Simulation summary

At the BEEF-vdW level, tetragonal WCs2OBr5 (space group I4mm, tetragonal) (remark: doubtful: it includes the strain energy of another functional's geometry) shows a formation energy of -1.51 eV per atom.
At the SG4 level, triclinic Sb2S7 (space group P-1, triclinic) (remark: doubtful: it includes the strain energy of another functional's geometry) shows a formation energy of 0.05 eV per atom.
According to PBEsol, orthorhombic rubidium silver zirconium selenide Rb2Ag2ZrSe4 (space group C222, orthorhombic) has a formation energy of -0.96 eV per atom.
At the LDA level, hexagonal AlHf4C2Se (space group P-6m2, hexagonal) (remark: doubtful: it includes the strain energy of another functional's geometry) shows a formation energy of -1.00 eV per atom.
According to r2SCAN, trigonal cadmium magnesium selenide CdMgSe2 (space group P3m1, trigonal) has a formation energy of -1.11 eV per atom.
At the PET-OMat-S (machine-learned potential) level, rhombohedral intermetallic Ta2W3Mo2 (space group R-3m, rhombohedral) shows a formation energy of -0.12 eV per atom.
According to PET-MAD-S 1.6 (machine-learned potential), Ag4CuBr5 (space group R3m) has a formation energy of -0.48 eV per atom.
At the HSE06 level, monoclinic K2Ge2H4ICl (space group Pm, monoclinic) (remark: doubtful: it includes the strain energy of another functional's geometry) shows a formation energy of -0.45 eV per atom.
According to rev-vdW-DF2, Al2Zr2Se3S3 (space group Pm) (remark: doubtful: it includes the strain energy of another functional's geometry) has a formation energy of -1.17 eV per atom.
According to MACE-MPA-0 (machine-learned potential), orthorhombic intermetallic IrCu6 (space group Fmmm, orthorhombic) has a formation energy of 0.09 eV per atom.
At the r2SCAN+D3(BJ)-ATM level, tetragonal lanthanum thallium oxide La4Tl2O (space group I4/mmm, tetragonal) shows a formation energy of -1.22 eV per atom.
According to SevenNet-0 (machine-learned potential), Ni8AgAu (space group P2/m) has a formation energy of 0.15 eV per atom.
According to r2SCAN, monoclinic HgBH5 (space group C2/c, monoclinic) has a formation energy of 0.19 eV per atom.
According to r2SCAN, Ti3Ru2Cu (space group P-3m1) has a formation energy of -0.57 eV per atom.
According to r2SCAN+rVV10, ScGeSbTe4 (space group R3m) has a formation energy of -0.55 eV per atom.
According to HSE06+D3(BJ), PtBr2I2 (space group Cmmm) (remark: doubtful: it includes the strain energy of another functional's geometry) has a formation energy of -0.54 eV per atom.
At the MACE-MPA-0 (machine-learned potential) level, hexagonal ZnHgSSe (space group P63mc, hexagonal) shows a formation energy of -0.45 eV per atom.
According to PBEsol, hexagonal titanium iron arsenide TiFeAs (space group P-62m, hexagonal) has a formation energy of -0.77 eV per atom.
At the LDA level, orthorhombic tungsten manganese gallium boride WMn2GaB4 (space group Pmmm, orthorhombic) shows a formation energy of -0.32 eV per atom.
According to LDA, CsRb2ReO4 (space group I-4) has a formation energy of -1.90 eV per atom.
According to GAM, rhombohedral bismuth copper oxide BiCuO2 (space group R-3m, rhombohedral) has a formation energy of -0.79 eV per atom.
According to PBEsol, orthorhombic Zn2Cu4SiGeO4Te4 (space group Amm2, orthorhombic) has a formation energy of -0.51 eV per atom.
At the RPA@r2SCAN level, orthorhombic titanium niobium boride TiNb3B4 (space group Pmm2, orthorhombic) shows a formation energy of -0.85 eV per atom.
According to PET-OMAD-S+D3(BJ) (machine-learned potential), orthorhombic Ga2SeTe2 (space group Imm2, orthorhombic) has a formation energy of -0.31 eV per atom.
According to PBEsol, rhombohedral Mg3BeS2Se2 (space group R3m, rhombohedral) has a formation energy of -1.17 eV per atom.
According to LDA, monoclinic tin niobium platinum selenide SnNbPt2Se8 (space group P2/m, monoclinic) (remark: doubtful: it includes the strain energy of another functional's geometry) has a formation energy of -0.40 eV per atom.
At the OFR2 level, tetragonal intermetallic Mn4Co3Ni (space group P4/mmm, tetragonal) (remark: doubtful: it includes the strain energy of another functional's geometry) shows a formation energy of -0.11 eV per atom.
As measured, CdSnAs2 (I-42d) has a formation enthalpy of -60.7 kJ/mol. At the SevenNet-l3i5 (machine-learned potential) level, orthorhombic cadmium tin arsenide CdSnAs2 (space group Ama2, orthorhombic) shows a formation energy of -0.12 eV per atom.
According to HSE06, monoclinic Cu2Si2PBi3 (space group C2, monoclinic) (remark: doubtful: it includes the strain energy of another functional's geometry) has a formation energy of 0.18 eV per atom.
At the r2SCAN+SOC level, Ta5V3N8 (space group Amm2) shows a formation energy of -1.24 eV per atom.
According to LDA, tetragonal Sn2SiGeO8 (space group I-4m2, tetragonal) (remark: doubtful: it includes the strain energy of another functional's geometry) has a formation energy of -2.15 eV per atom.
At the PBEsol level, tetragonal praseodymium scandium antimonide PrScSb (space group I4/mmm, tetragonal) shows a formation energy of -0.82 eV per atom.